DFT results

[DD-r2SCAN + one-dimensional multiphonon theory with HSE06 coupling] wurtzite zinc oxide (P6_3mc), Se at the O position, net spin 1 μB at charge +1 and 0 μB at charge 0 (remark: the carrier changes its orbital on the way; from an extrapolated curve; such values missed their lab check badly, and real capture can be far faster): direct multiphonon capture cross-section at 300 K (hole capture at charge 0) = 5.2e-15 cm²
[HISS + one-dimensional multiphonon theory with HSE06 coupling] tetragonal SrTiO3 (I4/mcm), Ru on Ti's site, net spin 2 μB at charge 0 and 1 μB at charge -1 (remark: the carrier changes its orbital on the way; depends on the cell's size; may include a distortion of the host itself; from an extrapolated curve; such values missed their lab check badly, and real capture can be far faster): direct multiphonon capture cross-section at 300 K (electron capture at charge 0) = 5.8e-15 cm²
[HISS + one-dimensional multiphonon theory with HSE06 coupling] rutile GeO2 (P42/mnm), Zn on Ge's site, net spin 2 μB at charge 0 and 1 μB at charge -1, in a metastable form at charge 0 (remark: a lower electronic state was found; a real capture probably passes through an excited state; the carrier changes its orbital on the way; from an extrapolated curve; near or past the s-wave limit, so it only shows fast capture; such values missed their lab check badly, and real capture can be far faster): direct multiphonon capture cross-section at 300 K (hole capture at charge -1) = 8e-13 cm²
[r2SCAN + one-dimensional multiphonon theory with HSE06 coupling] diamond cubic silicon (Fd-3m), complex formed by Sn at a substitutional site and C at an interstitial site, net spin 0 μB at charge 0 and 1 μB at charge -1 (remark: such values missed their lab check badly, and real capture can be far faster): direct multiphonon capture cross-section at 300 K (electron capture at charge 0) = 9.1e-15 cm²
[r2SCAN + one-dimensional multiphonon theory with HSE06 coupling] monoclinic hafnium oxide (P2_1/c), complex formed by Ti at the Hf position and an O vacancy, on the O site with 3 Hf neighbours at a mean 2.08 Å, net spin 0 μB at charge +2 and 1 μB at charge +1 (remark: from an extrapolated curve; other routes probably dominate; such values missed their lab check badly, and real capture can be far faster): direct multiphonon capture cross-section at 300 K (electron capture at charge +2) = 1.6e-16 cm²
[HSE06 + one-dimensional multiphonon theory] zinc-blende silicon carbide, Co at the Si position, net spin 0 μB at charge +1 and 1 μB at charge 0 (remark: a lower electronic state was found; such values missed their lab check badly, and real capture can be far faster): direct multiphonon capture cross-section at 300 K (hole capture at charge 0) = 6.6e-17 cm², direct multiphonon capture cross-section at 150 K (hole capture at charge 0) = 7.2e-17 cm², direct multiphonon capture cross-section at 450 K (hole capture at charge 0) = 7.9e-17 cm², direct multiphonon capture coefficient at 300 K (hole capture at charge 0) = 5.9e-10 cm³/s, activation energy of the capture cross-section near 300 K (hole capture at charge 0) = 0.01 eV
[DD-r2SCAN + one-dimensional multiphonon theory with HSE06 coupling] InGaZnO4 (P2/m), Hf on In's site next to a vacancy of Ga, with its cations ordered, on the In site with 6 O neighbours at a mean 2.19 Å, net spin 0 μB at charge +2 and 1 μB at charge +1, in a metastable form at charge +2 and +1 (remark: the same atoms are lower as another defect; the spin is unsure; may be a broken-symmetry spin state; the carrier changes its orbital on the way; from an extrapolated curve; such values missed their lab check badly, and real capture can be far faster): direct multiphonon capture cross-section at 300 K (hole capture at charge +1) = 2e-18 cm²
[HSE06 + one-dimensional multiphonon theory] zinc-blende AlAs (F-43m), vacancy of Al, net spin 3 μB at charge 0 and 2 μB at charge -1 (remark: the spin is unsure; the carrier changes its orbital on the way; from an extrapolated curve; other routes probably dominate; such values missed their lab check badly, and real capture can be far faster): direct multiphonon capture cross-section at 300 K (hole capture at charge -1) = 4.4e-17 cm², direct multiphonon capture cross-section at 150 K (hole capture at charge -1) = 1.8e-18 cm², direct multiphonon capture cross-section at 450 K (hole capture at charge -1) = 2.9e-16 cm², direct multiphonon capture coefficient at 300 K (hole capture at charge -1) = 5.3e-10 cm³/s, activation energy of the capture cross-section near 300 K (hole capture at charge -1) = 0.13 eV
[DD-r2SCAN + one-dimensional multiphonon theory with HSE06 coupling] cubic Y2O3 (Ia-3), Ni on Y's site, on the Y site with 6 O neighbours at a mean 2.28 Å, net spin 1 μB at charge 0 and 2 μB at charge -1 (remark: the carrier changes its orbital on the way; the host also self-traps holes; from an extrapolated curve; such values missed their lab check badly, and real capture can be far faster): direct multiphonon capture cross-section at 300 K (hole capture at charge -1) = 1.7e-15 cm²
[HISS + one-dimensional multiphonon theory with HSE06 coupling] sphalerite-type cadmium telluride, Pb at the Cd position, net spin 0 μB at charge +2 and 1 μB at charge +1 (remark: other routes probably dominate; such values missed their lab check badly, and real capture can be far faster): direct multiphonon capture cross-section at 300 K (hole capture at charge +1) = 3.3e-20 cm²
[r2SCAN + one-dimensional multiphonon theory with HSE06 coupling] zinc-blende gallium arsenide, complex formed by C at the As position and a Ga vacancy, net spin 2 μB at charge -2 and 1 μB at charge -3 (remark: the pair isn't bound at some charges; other routes probably dominate; such values missed their lab check badly, and real capture can be far faster): direct multiphonon capture cross-section at 300 K (electron capture at charge -2) = 3.1e-20 cm²
[HISS + one-dimensional multiphonon theory with HSE06 coupling] alpha-alumina, Te at the O position, net spin 1 μB at charge +3 and 0 μB at charge +2, in a metastable form at charge +3 (remark: one charge is never the lowest (negative U); the repulsion is overstated; depends on where the coupling is taken; such values missed their lab check badly, and real capture can be far faster): direct multiphonon capture cross-section at 300 K (hole capture at charge +2) = 2.1e-23 cm²